Relaxed structures from a DFT study of these cases:
- an O vacancy near the interface of amorphous Al2O3 on amorphous InGaZn4O7
- an O vacancy with added H near the interface of amorphous Al2O3 on amorphous InGaZn4O7

They can include metastable forms and reference structures, such as a clean host or a free molecule. Learned potentials proposed many of the starting structures, and made any amorphous part.

A periodic cell (Al52Ga11In11O154Zn44, charge +2), relaxed in HSE06:
272
Lattice="11 0 0 0 11 0 0 0 25.5228" pbc="T T T"
Zn 0.551 1.329 0.144
O 8.542 7.585 0.249
Zn 4.028 4.177 0.328
Ga 6.69 0.46 0.444
Zn 10.584 7.779 0.397
Zn 5.046 8.693 0.395
Al 10.65 4.46 0.469
O 8.91 4.166 0.597
In 7.32 5.612 0.602
O 7.052 9.688 0.61
O 3.192 8.916 0.723
O 5.831 4.14 0.947
Zn 8.702 2.322 1.144
O 3.119 5.595 1.341
O 5.909 7.248 1.37
O 3.888 1.897 1.637
O 10.464 1.486 1.798
O 6.983 1.402 2.02
O 0.839 7.589 2.102
In 7.723 8.236 2.137
O 0.163 4.449 2.159
Zn 4.544 6.408 2.437
Zn 1.505 5.751 2.51
Zn 2.41 8.838 2.486
In 5.641 3.027 2.663
O 7.998 6.124 2.657
Zn 10.764 10.831 2.747
O 9.559 9.223 2.973
Ga 3.045 1.157 3.099
O 1.877 10.695 3.109
Zn 0.261 2.821 3.178
O 4.723 4.797 3.592
O 3.838 7.926 3.614
O 6.984 9.544 3.598
Zn 10.664 7.692 3.652
Zn 6.63 0.549 3.75
O 2.09 2.53 3.892
O 4.724 1.265 3.992
In 8.62 4.704 3.996
O 7.099 3.161 4.178
O 1.89 5.631 4.51
Zn 5.41 8.771 4.466
Ga 8.751 9.969 4.573
O 10.35 0.153 4.71
O 10.16 3.423 4.785
In 3.176 4.006 4.875
O 9.887 6.381 4.979
O 0.954 8.441 4.974
Zn 5.742 5.66 5.052
Zn 2.654 7.428 5.109
Zn 1.122 10.39 5.119
O 7.783 0.388 5.331
O 6.301 7.403 5.629
In 0.287 4.967 5.746
Zn 4.353 0.587 5.756
O 7.605 5.204 5.8
Zn 9.488 1.584 5.882
O 8.923 8.71 5.886
O 5.104 9.834 6.05
Ga 8.101 7.003 6.091
O 2.494 0.299 6.16
O 4.693 4.397 6.206
In 6.637 3.253 6.297
O 1.783 3.697 6.655
In 10.744 8.039 6.709
O 3.316 7.786 6.897
Zn 6.713 10.788 6.862
O 5.537 1.49 7.042
Zn 1.59 1.73 6.991
O 8.286 2.368 7.242
Zn 5.347 8.235 7.301
Zn 2.807 9.662 7.393
O 10.789 1.536 7.55
O 0.553 6.23 7.473
O 0.829 9.524 7.543
O 8.841 7.056 7.859
Zn 4.747 5.055 8.06
O 6.305 3.992 8.334
Zn 2.35 6.863 8.272
O 6.738 9.57 8.372
Ga 1.987 3.901 8.522
O 5.637 6.739 8.54
Zn 4.311 1.25 8.559
Zn 9.769 2.9 8.552
Zn 0.069 10.916 8.587
O 2.635 2.196 8.861
Zn 7.062 2.303 8.858
Zn 7.328 5.618 8.911
O 3.894 10.345 8.867
Zn 10.235 5.807 9.038
O 3.127 5.185 9.129
In 8.312 8.569 9.299
O 0.426 4.044 9.429
O 8.831 4.483 9.377
O 9.595 10.165 9.675
O 2.24 7.792 9.916
O 5.732 1.339 9.968
Zn 5.696 10.221 10.03
O 8.654 2.026 10.116
O 1.254 0.041 10.193
Zn 5.53 7.244 10.407
O 7.52 7.077 10.491
O 10.342 7.156 10.46
In 2.885 9.636 10.611
Ga 8.614 0.348 10.795
In 2.203 1.748 10.974
Ga 8.453 3.649 11.13
Zn 3.454 5.118 11.222
Ga 1.021 7.289 11.164
O 4.755 8.835 11.197
O 7.301 10.177 11.185
O 6.631 3.837 11.347
Zn 10.96 10.174 11.338
Ga 5.431 2.431 11.407
Zn 0.432 4.347 11.399
O 3.739 3.188 11.508
O 3.475 0.294 11.784
O 9.642 4.846 11.881
Zn 8.888 6.888 11.868
O 4.929 6.125 11.952
O 0.673 2.568 12.141
O 1.694 5.763 12.056
O 1.012 8.836 12.143
O 9.698 0.246 12.275
Zn 6.409 5.2 12.766
O 8.442 2.529 12.902
Zn 4.717 7.846 12.965
Zn 7.658 9.733 13.009
O 5.622 1.543 13.11
Ga 10.155 1.878 13.147
Al 4.075 0.511 13.398
O 8.98 8.35 13.385
O 7.971 6.032 13.58
Zn 9.704 5.171 13.808
O 2.98 7.533 13.84
Zn 10.877 8.58 13.753
Zn 4.26 3.228 14.023
Al 2.006 6.056 14.01
O 6.296 8.401 14.041
Ga 7.105 2.305 14.145
O 3.129 1.657 14.213
Zn 1.487 2.65 14.206
O 2.668 4.396 14.223
O 6.15 3.953 14.306
O 0.223 6.63 14.251
O 4.17 9.99 14.339
O 0.17 1.143 14.421
O 10.517 3.627 14.481
Al 7.72 7.452 14.647
O 7.15 10.738 14.624
Al 2.817 8.902 14.924
O 1.19 9.578 14.892
Al 5.741 9.785 15.24
Al 0.301 10.934 15.603
O 7.889 1.894 15.818
O 4.352 5.667 15.935
O 9.644 10.284 15.948
Al 8.1 0.16 16.036
Al 5.895 4.785 15.952
O 1.879 6.006 15.998
O 6.826 6.431 15.974
O 4.531 3.212 16.107
Al 2.981 4.381 16.11
Al 0.258 6.679 16.068
O 8.941 7.606 16.066
Al 10.742 3.788 16.196
O 1.464 3.241 16.32
O 5.303 0.174 16.551
O 10.109 5.438 16.56
O 3.169 8.375 16.562
O 6.289 8.919 16.676
Al 8.345 5.881 16.847
O 7.454 4.29 16.885
Al 9.693 8.879 17.027
O 0.749 0.559 17.105
Al 4.808 1.785 17.085
O 0.319 8.161 17.067
Al 3.464 6.485 17.304
O 9.835 3.046 17.439
Al 7.987 2.671 17.505
Al 1.568 1.964 17.572
Al 6.349 7.512 17.747
O 7.712 10.909 17.746
Al 1.918 8.619 17.807
O 3.247 1.496 17.912
O 3.099 4.708 17.87
Al 6.041 10.247 17.977
O 6.178 2.4 18.107
O 4.996 6.556 18.342
O 7.782 6.574 18.396
O 2.388 7.15 18.587
O 9.441 9.338 18.699
O 2.209 10.016 18.793
O 1.086 2.849 19.032
O 8.739 1.829 19.067
O 5.936 8.798 19.061
Al 8.903 0.069 19.238
Al 3.321 0.325 19.241
Al 10.183 2.92 19.237
O 5.079 0.142 19.321
Al 2.571 4.157 19.398
Al 5.715 3.084 19.637
O 6.394 4.711 19.927
Al 8.067 5.664 19.94
O 3.941 3.076 20.013
O 9.182 4.295 19.961
O 1.202 5.166 20.045
Al 5.138 5.953 19.995
Al 9.973 8.443 20.102
O 10.655 0.181 20.177
O 0.706 8.369 20.157
Al 2.023 6.903 20.299
Al 1.151 10.114 20.329
O 9.218 6.947 20.465
O 7.724 10.732 20.548
O 3.553 5.581 20.582
Al 5.004 8.634 20.558
O 2.413 0.371 20.775
Al 6.104 0.341 20.89
O 3.278 8.317 20.942
O 5.915 2.084 21.069
O 10.594 2.781 21.154
O 5.8 7.132 21.174
Al 0.818 4.11 21.358
O 5.267 9.958 21.645
O 9.462 9.11 21.657
Al 10.884 1.068 21.809
Al 4.253 2.669 21.797
Al 9.248 4.061 21.794
O 8.03 5.487 21.915
O 2.417 3.637 22.064
O 1.816 6.623 22.085
Al 8.917 7.196 22.201
Al 8.335 10.365 22.226
O 0.757 10.264 22.33
O 9.302 0.901 22.529
O 4.955 4.185 22.521
Al 3.353 5.333 22.462
Al 2.397 0.317 22.578
O 10.74 4.83 22.57
O 4.008 1.145 22.722
Al 2.907 8.041 22.706
O 7.935 3.267 22.831
Al 6.695 4.58 22.848
O 6.813 0.321 22.887
O 1.195 1.625 23.02
Al 5.893 7.265 23.123
O 7.578 7.867 23.06
O 4.157 6.838 23.175
O 10.363 7.448 23.219
Al 7.96 1.611 23.398
Al 10.53 9.271 23.375
O 3.181 9.825 23.412
Al 5.063 10.55 23.361
Al 0.655 6.227 23.486
Al 1.804 3.243 23.862
O 8.885 9.852 23.921
O 2.216 5.078 23.972
O 6.469 5.771 24.11
O 5.72 8.874 24.096
O 1.875 7.844 24.185
Al 7.698 8.781 24.641
O 3.283 2.823 24.75
Al 2.076 9.527 24.987
O 5.055 0.358 25.073
O 7.926 1.491 25.105
O 0.467 3.166 25.077
O 0.254 9.494 25.062
O 0.17 5.987 25.271
O 2.164 0.331 25.398
Zn 2.412 6.526 25.419
Al 3.628 1.301 25.519

A periodic cell (Al52Ga11In11O154Zn44), relaxed in HSE06:
272
Lattice="11 0 0 0 11 0 0 0 25.5228" pbc="T T T"
Al 3.63 1.324 0.005
Zn 0.564 1.365 0.222
O 5.701 3.919 0.161
O 8.585 7.711 0.17
O 8.938 4.28 0.345
Zn 5.074 8.681 0.346
Al 10.684 4.491 0.443
Zn 2.203 6.965 0.39
Zn 10.539 7.869 0.422
Ga 6.676 0.47 0.558
In 7.538 5.826 0.565
O 7.039 9.7 0.593
O 3.188 8.88 0.75
O 5.963 7.231 1.312
Zn 8.658 2.521 1.368
O 3.101 5.623 1.353
O 3.917 1.844 1.674
O 10.464 1.51 1.819
O 6.843 1.438 2.112
O 0.171 4.372 2.139
O 0.934 7.532 2.069
In 7.74 8.328 2.139
In 5.596 3.131 2.317
Zn 4.532 6.507 2.372
O 8.267 6.299 2.55
Zn 1.531 5.619 2.595
Zn 2.423 8.877 2.61
Zn 10.679 10.831 2.737
O 9.581 9.203 2.941
O 1.689 10.65 3.013
Ga 3.062 0.936 3.07
Zn 0.328 2.735 3.215
O 4.879 4.847 3.319
In 8.618 4.412 3.567
Zn 10.633 7.641 3.585
O 3.843 7.891 3.614
O 7.011 9.574 3.605
O 4.434 10.979 3.809
Zn 6.349 0.632 3.86
O 2.203 2.388 3.863
O 5.44 2.503 4.427
Zn 5.345 8.922 4.428
O 2.014 5.459 4.493
Ga 8.673 9.969 4.594
O 10.288 0.106 4.732
O 10.251 3.297 4.808
In 3.427 3.806 4.756
Zn 5.797 5.688 4.841
O 1.009 8.379 4.877
O 9.964 6.344 4.995
Zn 2.684 7.288 5.1
Zn 1.072 10.34 5.09
O 7.702 0.414 5.33
O 7.59 4.955 5.384
O 6.408 7.354 5.516
Zn 4.287 0.453 5.708
In 0.36 4.834 5.7
O 8.935 8.645 5.842
Zn 9.452 1.578 5.877
Ga 8.19 6.818 5.862
O 4.673 4.659 6.119
O 2.421 0.197 6.194
In 6.44 3.202 6.232
O 5.14 9.734 6.176
In 10.776 7.939 6.58
O 1.849 3.579 6.656
O 3.293 7.718 6.871
Zn 6.675 10.814 6.904
O 5.375 1.435 7.035
Zn 1.522 1.658 6.989
O 8.172 2.38 7.173
Zn 5.363 8.119 7.204
O 0.583 6.143 7.401
Zn 2.774 9.574 7.447
O 10.719 1.447 7.581
O 0.776 9.393 7.578
O 8.752 6.864 7.722
Zn 4.708 5.128 8.001
O 6.253 4.017 8.245
Zn 2.326 6.794 8.244
Zn 9.697 2.827 8.528
Ga 1.988 3.828 8.512
O 5.642 6.764 8.532
O 6.79 9.668 8.454
Zn 4.236 1.166 8.578
Zn 0.049 10.816 8.635
Zn 7 2.329 8.824
Zn 7.34 5.612 8.808
O 2.572 2.118 8.908
Zn 10.269 5.708 8.936
O 3.849 10.285 8.922
O 3.126 5.114 9.125
In 8.344 8.494 9.077
O 8.813 4.446 9.341
O 0.42 4.001 9.418
O 9.516 10.098 9.704
O 5.675 1.392 9.949
O 2.41 7.7 9.895
O 8.582 2.023 10.093
Zn 5.72 10.236 10.09
O 10.492 7.092 10.277
O 1.18 10.955 10.255
O 7.567 7.101 10.402
Zn 5.562 7.286 10.393
In 2.861 9.605 10.681
Ga 8.578 0.346 10.82
In 2.144 1.686 10.974
Ga 8.438 3.669 11.1
Ga 1.119 7.245 11.082
Zn 3.482 5.111 11.206
O 4.778 8.844 11.245
Ga 5.405 2.466 11.398
O 6.622 3.872 11.376
Zn 0.412 4.39 11.376
Zn 10.801 9.949 11.377
O 7.172 10.405 11.393
O 3.712 3.188 11.555
Zn 9.011 6.955 11.703
O 3.468 0.31 11.825
O 9.606 4.925 11.847
O 4.957 6.141 11.937
O 1.72 5.753 12.08
O 1.207 8.801 12.055
O 9.797 0.386 12.183
O 0.722 2.639 12.155
O 9.407 8.623 12.681
Zn 6.481 5.296 12.768
O 8.472 2.626 12.901
Zn 4.729 7.845 12.968
Zn 7.76 9.582 13.023
O 5.613 1.625 13.142
Ga 10.189 1.941 13.108
Al 4.094 0.543 13.422
O 8.003 6.224 13.623
Zn 0.034 8.591 13.701
Zn 9.683 5.291 13.788
O 3.015 7.535 13.901
Zn 4.271 3.265 14.031
Al 2.011 6.074 14.036
Ga 7.099 2.421 14.094
O 6.33 8.322 14.112
Zn 1.537 2.704 14.158
O 3.157 1.668 14.29
O 6.155 4.062 14.327
O 2.692 4.429 14.28
O 0.247 6.681 14.265
O 4.216 9.996 14.343
O 10.576 3.755 14.388
O 0.164 1.269 14.46
O 7.21 10.632 14.613
O 1.239 9.649 14.868
Al 7.571 7.319 14.957
Al 2.853 8.931 14.951
Al 5.782 9.767 15.238
Al 0.364 0.021 15.591
O 7.769 1.887 15.751
O 9.009 7.838 15.876
Al 8.127 0.188 15.97
Al 5.865 4.764 16.034
O 4.34 5.693 16.017
O 9.709 10.425 15.971
Al 10.731 3.772 16.105
O 1.845 6.029 16.051
Al 0.202 6.705 16.08
O 4.545 3.246 16.152
Al 2.955 4.419 16.173
O 6.843 6.357 16.23
O 1.453 3.28 16.352
O 5.288 0.176 16.564
O 10.071 5.424 16.551
O 3.169 8.422 16.6
O 6.342 8.926 16.694
O 7.351 4.148 16.96
Al 9.721 8.973 16.983
O 0.865 0.564 17.109
Al 4.778 1.792 17.107
O 0.316 8.191 17.088
O 9.799 2.859 17.22
Al 8.46 5.437 17.42
Al 3.462 6.511 17.376
Al 7.904 2.528 17.496
Al 1.54 2.028 17.629
O 7.727 0.053 17.723
Al 6.38 7.498 17.773
Al 1.91 8.666 17.836
O 3.233 1.572 17.984
O 3.08 4.722 17.958
Al 6.065 10.277 17.968
O 6.128 2.334 18.185
O 4.988 6.605 18.416
O 7.759 6.659 18.518
O 2.401 7.209 18.635
O 9.489 9.476 18.68
O 2.209 10.046 18.847
Al 10.104 3.123 19.036
O 9.148 4.637 19.017
O 8.736 1.947 19.115
O 0.944 2.912 19.066
O 5.976 8.851 19.068
Al 8.929 0.175 19.232
O 5.082 0.152 19.331
Al 3.326 0.348 19.258
Al 2.618 4.267 19.554
Al 5.74 3.104 19.698
O 6.44 4.71 19.972
Al 8.156 5.702 20.028
Al 5.201 5.958 20.039
O 3.962 3.103 20.121
O 1.172 5.306 20.06
Al 9.994 8.555 20.089
O 0.724 8.44 20.171
O 10.69 0.326 20.25
Al 2.016 7.011 20.342
O 9.293 7.056 20.45
Al 1.181 10.175 20.431
O 3.607 5.568 20.636
Al 5.048 8.656 20.56
O 7.765 10.826 20.556
O 2.468 0.416 20.802
Al 6.112 0.356 20.86
O 3.325 8.328 20.979
O 5.936 2.084 21.132
O 10.284 3.153 21.172
O 5.873 7.166 21.161
Al 0.672 4.351 21.398
Al 10.763 1.405 21.695
O 9.56 9.255 21.651
O 5.321 9.988 21.655
O 8.369 5.447 21.839
Al 4.304 2.627 21.861
O 2.253 3.756 22.02
O 1.862 6.628 22.132
Al 9.038 7.169 22.2
Al 8.4 10.474 22.227
O 0.94 10.125 22.369
Al 9.191 4.088 22.475
Al 3.33 5.339 22.515
Al 2.37 0.323 22.595
O 9.275 1.098 22.559
O 3.993 1.137 22.775
O 4.8 4.066 22.828
Al 2.996 8.048 22.757
O 1.109 1.669 22.87
O 10.815 4.836 22.882
O 6.855 0.33 22.987
O 7.679 7.89 22.995
Al 6.005 7.219 23.055
O 4.246 6.82 23.15
O 10.458 7.481 23.215
O 7.752 3.323 23.301
Al 10.596 9.299 23.341
Al 5.098 10.553 23.387
O 3.273 9.816 23.464
Al 7.959 1.589 23.62
Al 0.812 6.329 23.65
Al 1.7 3.273 23.786
Al 6.212 4.193 23.942
O 8.947 9.936 23.898
O 2.297 5.079 24.064
O 6.595 5.869 24.135
O 5.8 8.863 24.062
O 1.944 7.828 24.223
Al 7.715 8.86 24.567
O 3.1 2.757 24.744
O 0.402 3.157 25.03
Al 2.105 9.56 24.976
O 5.072 0.379 25.096
O 0.291 9.493 25.056
O 8.02 1.455 25.323
O 2.162 0.34 25.368
O 0.229 6.071 25.372
Zn 3.699 4.415 25.506

A periodic cell (Al52Ga11In11O154Zn44, charge +1, net moment 1 μB), relaxed in HSE06:
272
Lattice="11 0 0 0 11 0 0 0 25.5228" pbc="T T T"
Zn 0.563 1.348 0.217
O 5.696 3.943 0.168
O 8.541 7.684 0.177
Zn 5.047 8.691 0.331
Zn 2.184 6.974 0.408
Zn 10.503 7.869 0.407
Ga 6.665 0.474 0.547
O 8.879 4.232 0.513
Al 10.632 4.494 0.504
In 7.443 5.801 0.562
O 7.021 9.705 0.592
O 3.168 8.878 0.745
Zn 8.713 2.399 1.269
O 5.922 7.242 1.3
O 3.063 5.609 1.368
O 3.918 1.803 1.651
O 10.473 1.51 1.839
O 6.914 1.523 2.077
O 0.939 7.536 2.078
In 7.718 8.329 2.121
O 0.057 4.43 2.243
In 5.519 3.114 2.271
Zn 4.5 6.517 2.369
O 8.136 6.259 2.547
Zn 1.511 5.64 2.624
Zn 2.429 8.889 2.61
Zn 10.734 10.816 2.764
O 9.581 9.207 2.902
O 1.705 10.651 3
Ga 3.066 0.916 3.072
Zn 0.371 2.713 3.227
O 4.904 4.849 3.285
Zn 10.675 7.715 3.617
O 3.844 7.907 3.615
O 7.01 9.592 3.582
In 8.972 4.708 3.687
O 4.477 0.007 3.798
Zn 6.387 0.675 3.846
O 2.246 2.414 3.831
O 5.515 2.524 4.388
Zn 5.34 8.954 4.423
O 2.066 5.463 4.498
Ga 8.674 9.969 4.555
O 10.294 0.097 4.737
O 10.298 3.301 4.813
In 3.47 3.818 4.752
Zn 5.85 5.694 4.783
O 10.017 6.248 4.879
O 1.005 8.359 4.931
Zn 2.703 7.309 5.112
O 7.72 0.402 5.326
Zn 1.008 10.309 5.29
O 7.642 4.996 5.375
O 6.392 7.367 5.52
Zn 4.319 0.482 5.696
In 0.452 4.83 5.735
O 8.992 8.576 5.71
Zn 9.472 1.56 5.894
Ga 8.158 6.85 5.898
O 4.736 4.667 6.09
O 2.465 0.237 6.187
In 6.487 3.223 6.219
O 5.137 9.751 6.178
O 1.918 3.592 6.673
In 10.763 7.936 6.655
O 3.312 7.742 6.88
Zn 6.682 10.821 6.905
O 5.405 1.458 7.023
Zn 1.573 1.672 7.03
O 8.2 2.389 7.16
Zn 5.394 8.141 7.219
O 0.608 6.155 7.407
O 0.769 9.521 7.442
Zn 2.832 9.604 7.434
O 10.751 1.482 7.574
O 8.833 6.943 7.707
Zn 4.742 5.134 7.978
O 6.285 4.025 8.234
Zn 2.378 6.791 8.248
O 6.804 9.639 8.43
Zn 9.719 2.846 8.527
Ga 2.03 3.839 8.54
O 5.67 6.765 8.53
Zn 4.269 1.184 8.578
Zn 0.07 10.854 8.649
Zn 7.022 2.339 8.82
O 2.598 2.123 8.918
Zn 7.344 5.611 8.863
O 3.874 10.303 8.926
Zn 10.297 5.713 8.967
O 3.171 5.131 9.124
In 8.362 8.516 9.152
O 8.836 4.46 9.333
O 0.452 4.023 9.424
O 9.547 10.127 9.698
O 5.706 1.395 9.947
O 2.368 7.746 9.863
O 8.601 2.037 10.085
Zn 5.727 10.235 10.079
O 10.481 7.128 10.272
O 1.198 10.967 10.257
O 7.575 7.08 10.41
Zn 5.565 7.282 10.397
In 2.874 9.615 10.687
Ga 8.597 0.364 10.824
In 2.163 1.693 10.992
Ga 8.454 3.671 11.108
Ga 1.113 7.266 11.082
Zn 3.494 5.114 11.227
O 4.784 8.841 11.239
O 7.215 10.354 11.345
Ga 5.424 2.472 11.395
O 6.634 3.888 11.354
Zn 0.437 4.391 11.394
Zn 10.82 9.979 11.405
O 3.728 3.192 11.546
Zn 9.015 6.952 11.731
O 3.492 0.312 11.821
O 9.626 4.928 11.842
O 4.967 6.148 11.941
O 1.73 5.771 12.065
O 1.22 8.815 12.062
O 9.803 0.409 12.192
O 0.737 2.643 12.164
O 9.419 8.634 12.676
Zn 6.487 5.294 12.77
O 8.467 2.631 12.89
Zn 4.733 7.849 12.975
Zn 7.765 9.584 13.023
O 5.633 1.619 13.127
Ga 10.193 1.966 13.131
Al 4.117 0.538 13.421
O 8.012 6.225 13.614
Zn 0.04 8.588 13.707
Zn 9.689 5.286 13.792
O 3.019 7.534 13.903
Zn 4.275 3.269 14.034
Al 2.014 6.077 14.048
Ga 7.101 2.421 14.095
O 6.34 8.319 14.109
Zn 1.552 2.683 14.172
O 3.179 1.664 14.284
O 6.152 4.06 14.322
O 2.685 4.424 14.273
O 0.243 6.671 14.256
O 4.223 9.988 14.339
O 10.547 3.725 14.383
O 0.18 1.254 14.457
O 7.208 10.634 14.604
O 1.241 9.64 14.877
Al 7.576 7.314 14.956
Al 2.857 8.928 14.956
Al 5.787 9.763 15.239
Al 0.36 0.01 15.596
O 7.768 1.886 15.748
O 9.026 7.818 15.868
Al 8.124 0.186 15.967
Al 5.858 4.758 16.035
O 4.332 5.689 16.013
O 1.835 6.028 16.043
O 9.702 10.415 15.965
Al 10.718 3.756 16.101
Al 0.185 6.702 16.077
O 4.541 3.243 16.151
Al 2.948 4.415 16.168
O 6.842 6.35 16.224
O 1.445 3.271 16.342
O 10.062 5.409 16.541
O 5.285 0.169 16.56
O 3.17 8.417 16.606
O 6.359 8.923 16.692
O 7.341 4.138 16.96
Al 9.718 8.965 16.98
O 0.854 0.552 17.116
Al 4.771 1.784 17.105
O 0.312 8.185 17.091
O 9.794 2.842 17.222
Al 8.448 5.43 17.412
Al 3.453 6.508 17.373
Al 7.892 2.517 17.503
Al 1.532 2.019 17.623
O 7.72 0.06 17.72
Al 6.368 7.493 17.772
Al 1.905 8.661 17.839
O 3.224 1.565 17.98
O 3.067 4.718 17.951
Al 6.058 10.275 17.967
O 6.115 2.329 18.19
O 4.978 6.594 18.413
O 7.745 6.65 18.515
O 2.39 7.2 18.636
O 9.475 9.467 18.675
O 2.206 10.04 18.857
Al 10.097 3.117 19.032
O 9.137 4.628 19.01
O 8.727 1.942 19.123
O 0.945 2.911 19.061
O 5.948 8.845 19.061
Al 8.916 0.168 19.227
O 5.07 0.151 19.328
Al 3.313 0.351 19.265
Al 2.588 4.249 19.535
Al 5.714 3.093 19.705
O 6.42 4.698 19.979
Al 8.142 5.691 20.019
Al 5.18 5.946 20.036
O 3.931 3.091 20.12
O 1.155 5.292 20.065
Al 9.983 8.541 20.077
O 10.679 0.311 20.247
O 0.712 8.431 20.175
Al 2 6.996 20.343
O 9.284 7.042 20.442
Al 1.17 10.166 20.43
Al 5.015 8.647 20.55
O 7.745 10.805 20.545
O 3.586 5.555 20.639
O 2.448 0.42 20.814
Al 6.096 0.346 20.859
O 3.298 8.312 20.986
O 5.899 2.073 21.144
O 10.275 3.142 21.165
O 5.844 7.161 21.159
Al 0.667 4.334 21.405
O 9.544 9.226 21.648
O 5.281 9.982 21.644
Al 10.745 1.39 21.689
O 8.359 5.439 21.834
Al 4.254 2.618 21.863
O 2.242 3.737 22.043
O 1.836 6.61 22.14
Al 9.021 7.169 22.188
Al 8.379 10.446 22.211
Al 9.18 4.074 22.449
O 0.912 10.125 22.377
O 9.246 1.079 22.53
Al 3.304 5.329 22.514
Al 2.336 0.32 22.61
O 3.954 1.136 22.807
O 4.771 4.051 22.838
Al 2.97 8.031 22.76
O 1.065 1.67 22.898
O 10.806 4.796 22.902
O 6.825 0.311 22.957
Al 5.98 7.213 23.041
O 7.657 7.879 22.988
O 4.223 6.806 23.16
O 10.432 7.463 23.227
O 7.745 3.321 23.305
Al 10.573 9.287 23.338
Al 5.072 10.54 23.373
O 3.249 9.796 23.465
Al 7.925 1.574 23.567
Al 0.784 6.312 23.666
Al 1.65 3.282 23.809
Al 6.192 4.184 23.919
O 8.923 9.919 23.89
O 2.264 5.08 24.078
O 6.577 5.857 24.12
O 5.783 8.858 24.055
O 1.913 7.811 24.232
Al 7.69 8.848 24.559
O 3.056 2.766 24.77
Al 2.079 9.545 24.969
O 5.066 0.377 25.088
O 0.374 3.169 25.1
O 0.264 9.486 25.059
O 2.145 0.329 25.341
O 8.017 1.401 25.263
O 0.172 6.053 25.394
Al 3.612 1.312 25.494
Zn 3.665 4.434 25.491
